Simulation summary

We ran HSE06 on Rh_i in monoclinic hafnium oxide (total magnetic moment 1 μB for q = +2 and 0 μB for q = +1) (remark: such barriers missed their lab check, and real ones can be far lower) and found that its classical barrier to electron trapping by the defect in charge state +2, from configuration-coordinate curves is 1.52 eV and its Marcus barrier height for electron trapping at the defect with charge +2 is 1.74 eV.
When the (v_Si + B_Si) complex in 4H-silicon carbide (P63mc, No. 186) (Si(h)–Si(h) pair, M = 3 μB (q = -2), M = 2 μB (q = -3), metastable at q = -3) is calculated with DD-r²SCAN (remark: the spin is unsure; the pair isn't bound at some charges; from an extrapolated curve; such barriers missed their lab check, and real ones can be far lower), the classical barrier to electron trapping by the defect in charge state -2, from configuration-coordinate curves is 0.04 eV.
When the (H_i + v_O) complex in IGZO (InGaZnO4) (P2/m, No. 10) (cation-ordered structure, O site coordinated by 3 In + 1 Zn, average distance 2.12 Å, total magnetic moment 1 μB for q = +2 and 0 μB for q = +1, metastable configuration for q = +1) is calculated with r2SCAN (remark: one charge is never the lowest (negative U); the pair isn't bound at some charges; one vibration describes it poorly; from an extrapolated curve; such barriers missed their lab check, and real ones can be far lower), the ΔE_b for hole capture, q = +1 (classical, from potential energy curves along the configuration coordinate) is 0.00 eV.
When Ag_Ga in wurtzite gallium nitride (P63mc, No. 186) (total magnetic moment 3 μB for q = +1 and 2 μB for q = 0) is calculated with HSE06 (remark: such barriers missed their lab check, and real ones can be far lower), the ΔE_b for hole capture, q = 0 (classical, from potential energy curves along the configuration coordinate) is 0.08 eV and the E_b (Marcus), hole capture, q = 0 is 0.06 eV.
When the (H_i + B_Si) complex in low quartz (silica) (total magnetic moment 1 μB for q = +1 and 0 μB for q = 0) is calculated with HSE06 (remark: one vibration describes it poorly; from an extrapolated curve; such barriers missed their lab check, and real ones can be far lower), the ΔE_b for hole capture, q = 0 (classical, from potential energy curves along the configuration coordinate) is 0.32 eV and the E_b (Marcus), hole capture, q = 0 is 0.31 eV.
When the (v_N + Si_N) complex in β-silicon nitride (on N bonded to 3 Si at 1.73 Å on average and N bonded to 3 Si at 1.74 Å on average, magnetization 0 μB per cell at charge +2 and 1 μB per cell at charge +1, not the lowest-energy form at charge +2) is calculated with r2SCAN (remark: such barriers missed their lab check, and real ones can be far lower), the ΔE_b for hole capture, q = +1 (classical, from potential energy curves along the configuration coordinate) is 0.00 eV and the E_b (Marcus), hole capture, q = +1 is 0.01 eV.
We ran DD-r²SCAN on the (O_i + v_Si) complex in diamond cubic silicon (total magnetic moment 0 μB for q = 0 and 1 μB for q = -1) (remark: such barriers missed their lab check, and real ones can be far lower) and found that its classical barrier to electron trapping by the defect in charge state 0, from configuration-coordinate curves is 0.06 eV, its Marcus barrier height for electron trapping at the defect with charge 0 is 0.08 eV and its E_b (Marcus), hole capture, q = -1 is 0.84 eV.